Simulation summary

## the first transition state in the aqueous cleavage of the Si-N bond of SiH3-NHSiH3 (a cluster model of hydrogen-rich nitride or polysilazane) by HF2⁻, 3 further explicit waters, etchant at 1 mol/L, associative path; at this point: Si-F forms and H transfer
ωB97M-V/SMD//B3LYP-D4 results
Si–N(leaving group) Wiberg bond index: 0.67
q_IAO(central Si): 0.97 e
IAO atomic charge on the departing N atom: -1.05 e
Si-F Wiberg bond order (forming bond): 0.26

## first intermediate in the aqueous cleavage of the Si-N bond of Si(OSiH3)(NH2)2-NHSiH3 (a cluster model of silicon oxynitride) by HF with H3O⁺, 3 further explicit waters, etchant at 1 mol/L, its parts already together, associative path; at this point: adduct
ωB97M-V/SMD//B3LYP-D4 results
Si–N(leaving group) Wiberg bond index: 0.79
q_IAO(central Si): 1.79 e
IAO atomic charge on the departing N atom: -1.17 e
Si–F Wiberg index for the newly created bond: 0.46

## intermediate 2 of the aqueous Si(CH3)(NH2)2-NHSiH3 + H3PO4 reaction (Si-N bond breaking, cluster model of SiCN), 3 further explicit waters, etchant at 1 mol/L, associative path; at this point: adduct
ωB97M-V/SMD//B3LYP-D4 results
Si–N(leaving group) Wiberg bond index: 0.81
q_IAO(central Si): 1.67 e
IAO atomic charge on the departing N atom: -1.17 e
Si–O Wiberg index for the newly created bond: 0.65

## second intermediate in the aqueous cleavage of the Si-N bond of Si(NHSiH3)2F-NHSiH3 (a cluster model of silicon nitride) by F⁻, 3 further explicit waters, etchant at 1 mol/L, associative path; at this point: adduct
ωB97M-V/SMD//B3LYP-D4 results
Si–N(leaving group) Wiberg bond index: 0.76
q_IAO(central Si): 1.78 e
IAO atomic charge on the departing N atom: -1.18 e
Si–O Wiberg index for the newly created bond: 0.69